| Compound | Symmetry | Theory | εs |
|---|---|---|---|
| MnC4N6 | P42/mnm | r²SCAN and HSE06 | 4.5 |